First-principles data

- monoclinic HfO2 in P21/c, Hg on Hf's site, net spin 1 μB at charge +1 and 0 μB at charge 0: DD-r²SCAN (remark: such values missed their lab check) vertical emission energy for radiative electron capture at charge state +1 3.84 eV, E_abs for electron photoemission to the conduction band from q = 0 (vertical) 6.04 eV